Computed values

## strontium zinc oxide Sr$_{2}$Zn$_{3}$O$_{5}$ (space group Immm, #71), (010) facet, 4.2 Å film
HSE06 results
valence band maximum below the vacuum level: 5.66 eV

## barium scandium copper selenide BaScCuSe$_{3}$ (space group P2$_{1}$/m, #11), (010) facet, 6.0 Å film
r2SCAN results
valence band maximum below the vacuum level: 4.45 eV

## In4AlN2As3 (space group R3m), (11-20) surface, 3.9 Å film
PBEsol results
valence band maximum below the vacuum level: 5.18 eV

## BiFO$_{3}$S(100) slab (space group P2$_{1}$/m, #11), 9.1 Å film
HSEsol+SOC results
valence band maximum below the vacuum level: 7.63 eV

## ordered Sr$_{0.2}$Ca$_{0.8}$O(010) slab (space group C2/m, #12), 6.8 Å film
LDA results
valence band maximum below the vacuum level: 3.37 eV

## AsScSe(001) slab (space group Pnma, #62), 18.1 Å film
LDA results
valence band maximum below the vacuum level: 4.96 eV

## As2Se3 (space group P-3m1), sheet, 1 layer
PBEsol+D3(BJ) results
valence band maximum below the vacuum level: 5.09 eV

## AlSe (space group P63mc), sheet, 4 layers
rev-vdW-DF2 results
valence band maximum below the vacuum level: 5.54 eV

## CsBi2F7 (space group Cmmm), (100) surface, 7.3 Å film
r2SCAN results
valence band maximum below the vacuum level: 6.87 eV

## Zn2CdS3 (space group Cmc21), (110) surface, 17.5 Å film
r2SCAN results
valence band maximum below the vacuum level: 6.25 eV

## lanthanum bismuth oxide LaBiO$_{3}$ (space group R-3, #148), (0001) facet, 9.9 Å film
MS0 results
valence band maximum below the vacuum level: 2.23 eV

## lead cadmium zinc selenide PbCd$_{2}$ZnSe$_{4}$ (space group Cm, #8), (010) facet, 6.4 Å film
HSEsol results
valence band maximum below the vacuum level: 5.73 eV

## AlAsIn$_{2}$N$_{2}$(100) slab (space group Imm2, #44), 7.3 Å film
HSE06 results
valence band maximum below the vacuum level: 5.76 eV

## Sb$_{6}$Se$_{2}$Te$_{7}$ (space group Cm, #8), 2D form, 2 layers
HSEsol results
remark: doubtful
valence band maximum below the vacuum level: 4.96 eV

## TlCO2H, (001) film, about 9 Å thick, with S for the outermost O
HSE06 results
valence band maximum below the vacuum level: 6.51 eV

## RbHgBr3 (space group C2/m), (110) surface, 8.3 Å film
r2SCAN results
valence band maximum below the vacuum level: 6.88 eV

## Sr2Sn, (001) film, about 10 Å thick, with Ba for the outermost Sr
HSE06 results
valence band maximum below the vacuum level: 2.34 eV

## SnSSe, Bi substituting for S in a sheet, 1 in 12
PBEsol results
remark: doubtful
valence band maximum below the vacuum level: 5.66 eV

## SbScTe$_{3}$(010) slab (space group Pnma, #62), 6.3 Å film
PBEsol results
valence band maximum below the vacuum level: 5.06 eV

## Cd$_{2}$PbSTe$_{2}$(11-20) slab (space group P3m1, #156), 9.3 Å film
sX-LDA results
valence band maximum below the vacuum level: 5.43 eV

## perovskite GeO$_{3}$Zn(100) slab (space group Pnma, #62), 7.6 Å film
HSE12s results
valence band maximum below the vacuum level: 7.94 eV

## GeKTe$_{3}$(001) slab (space group P-1, #2), 6.5 Å film
LDA results
valence band maximum below the vacuum level: 3.93 eV

## Pb$_{3}$SSe$_{2}$(010) slab (space group P2$_{1}$/m, #11), 4.3 Å film
r2SCAN results
valence band maximum below the vacuum level: 4.93 eV

## Bi2SSe2 (space group Pnma), (001) surface, 11.5 Å film
r2SCAN+rVV10 results
valence band maximum below the vacuum level: 5.68 eV

## CuSbSe(100) slab (space group Pmn2$_{1}$, #31), 3.8 Å film
HSE06 results
remark: doubtful: this k-mesh is coarse for a metal
valence band maximum below the vacuum level: 5.00 eV

## beryllium oxide BeO (space group F-43m, #216), (110) facet, 10.8 Å film
LAK results
valence band maximum below the vacuum level: 7.67 eV

## yttrium iron fluoride YFeF$_{6}$ (space group Fm-3m, #225), (001) facet, 12.3 Å film
r2SCAN results
valence band maximum below the vacuum level: 7.86 eV

## ordered LaAs$_{0.5}$Sb$_{0.5}$(11-20) slab (space group P6$_{3}$/mmc, #194), 4.4 Å film
r2SCAN results
valence band maximum below the vacuum level: 3.87 eV

## S$_{4}$TeZr (space group P2/m, #10), 2D form, 3 layers
EV93 results
valence band maximum below the vacuum level: 5.60 eV

## Co$_{2}$O$_{7}$P$_{2}$(010) slab (space group P2$_{1}$/c, #14), 9.7 Å film
HISS results
remark: not the ground state
valence band maximum below the vacuum level: 8.57 eV

## strontium lanthanum copper telluride SrLaCuTe$_{3}$ (space group P2$_{1}$/m, #11), (010) facet, 8.7 Å film
WC results
valence band maximum below the vacuum level: 4.54 eV

## Ge$_{2}$HfO$_{8}$Sn(100) slab (space group Imm2, #44), 9.8 Å film
HSE06 results
valence band maximum below the vacuum level: 8.17 eV